DFT results

Ba2FeTaO6 in P4/mmm, +1.6% biaxial strain in the (001) plane; PBEsol+DMFT (remark: not the ground state); largest screened d-shell local moment in the paramagnetic phase: 4.666 Bohr magnetons; largest instantaneous d-electron local moment: 4.698 Bohr magnetons
orthorhombic CdP2, (100)-plane biaxial strain: -1%; DFT (r2SCAN); hole effective mass mh* harmonically averaged over directions: 0.540 m_e; strain-induced change in total energy: 1.595 meV/atom; average in-plane normal stress (+ tensile, − compressive): -0.986 GPa
Ti4CoCu8Al3 in P4/mmm, +0.8% biaxial strain in the (001) plane; HISS (remark: doubtful: the cells may be in different spin or electronic states, so their differences needn't come from the stated change); net spin moment: 0.42 μB/atom
Hf2V6SiGe3 in C2, on the lattice of Hf2Ta6SiGe3; DFT (r2SCAN); density of states N(E) averaged over approximately EF ± 0.4 eV: 0.914 states/eV per atom
gamma-TaNO, shear strain of +1.5% between the [100] and [010] directions; DFT (r2SCAN) (remark: doubtful); hole effective mass mh* harmonically averaged over directions: 1.142 m_e
Cr3GaC2 in P63/mmc, +1% uniaxial strain along [11-20]; DFT (PBEsol); average volume per atom: 10.1 Å³ per atom
Hg4STe3 in P-43m, -0.75% biaxial strain in the (001) plane; DFT (r2SCAN); strain-induced change in total energy: 0.401 meV/atom; average in-plane normal stress (+ tensile, − compressive): -0.267 GPa
tetragonal PbSn2ZnTe4 in P4mm, No. 99, under 8 GPa; hybrid DFT (HSE06); calculated bandgap energy: 0.00 eV
monoclinic Ba2InSbP in P21/m, No. 11, under 1 GPa; DFT (r2SCAN); cell parameter a: 8.162 Å; unit-cell edge length b: 4.569 Å; length of lattice vector c: 10.06 Å; crystallographic density Dx: 5.118 g/cm3; mean NN distance: 2.848 Å; distance from phosphorus to the closest atom in its first coordination shell: 2.505 Å
rhombohedral PtNi2Ge4 in R-3m, No. 166; PET-OMat-S (machine-learned potential); G_Hill: 49.27 GPa; aggregate Young's modulus Y (VRH): 130.6 GPa; c11: 176.3 GPa; c12: 114.5 GPa; c13: 70.71 GPa; c33: 255.9 GPa
orthorhombic TiNiSi2 in Pmmm, No. 47, at the lattice parameters of TiPtSi2; AM05; net spin moment: 0.00 μB/atom
tetragonal Mg2GdAg in I4/mmm, No. 139, under 3 GPa; vdW-DF2; density of states N(E) averaged over approximately EF ± 0.4 eV: 1.538 states/eV per atom; largest atomic spin magnetic moment: 6.851 Bohr magnetons